compound; symmetry; system; method; remark; result
Zr5TaPd2Zn4; I4/mmm; -; r²SCAN; -; "density 8.560 g/cm³; ⟨d_NN⟩ 2.827 angstrom; a-axis length 4.897 angstrom; lattice parameter c 17.98 angstrom; average distance d_avg from Zr to the 8 nearest atoms 2.873 angstrom; average distance d_avg from Ta to the 8 nearest atoms 2.828 angstrom"
Zr2CuSn; P4/mmm; on the lattice of Ti2CuSn; optPBE-vdW; -; minimum optical phonon frequency ω_min at the Γ point (imaginary modes negative) 149.9 cm^-1
BSiPN4; R3; -; MS0; -; average volume per atom 12 Å3/atom
Ni2LuLa2; Cmmm; -; HSE; without LO-TO splitting; maximum zone-center phonon frequency (no LO-TO splitting) 146 cm^-1
TiW2N3; Cm; -; GGA-PBEsol; -; average volume per atom 10 Å3/atom
Ru3Mn3NbTa2Ti3; Cmm2; -; AM05; -; D(E) averaged from about 0.4 eV below to about 0.4 eV above E_F 0.360 states/eV per atom
TaHfSe4; C2/m; -; vdW-DF-cx; -; D(E) averaged from about 0.4 eV below to about 0.4 eV above E_F 0.363 states/eV per atom
LaCaSe2; P4/mmm; -; PET-OMAD-S (machine-learned potential); -; average volume per atom 26 Å3/atom